A 2D slab of HfSSe was studied in HSE06@PBE, where its electron affinity (EA) equals 4.59 eV.
A 2D slab of indium sulfide (at the lattice parameters of Sb2S3) was studied in HSEsol, where its electron affinity (EA) equals 3.97 eV.
Within hybrid DFT (HSE06), a 2D slab of BiSbSe3 (strained +1% along both in-plane axes) (remark: doubtful) is found to have an electron affinity (EA) of 4.94 eV.
Within DFT (PBEsol), a sheet of Bi2SSeTe (+1.5% biaxial strain in its plane) (remark: doubtful) is found to have an electron affinity (EA) of 4.85 eV.